AuSn3Sb2 (I4/mmm) / PBEsol / density of states within about 0.4 eV of the Fermi level 0.460 states/eV per atom
Cs5CuBi2 (R-3m), (11-20) surface, 9.7 Å film / HISS+SOC (remark: doubtful: the gap is so narrow that the bands may be crossed or inverted) / calculated band gap 0.0 eV
TiP2S6 (R3, #146), neutral titanium vacancy, 36-atom supercell, elemental reference states / r2SCAN+D3(BJ) / formation energy 8.8 eV
(11-20) K5AuP2 surface (R-3m, #166), film 13.9 angstroms in thickness / PBEsol / mean distance to the nearest neighbour 2.910 Å / distance between the film's outermost nuclei 12.03 Å / shortest distance between two atoms 2.379 Å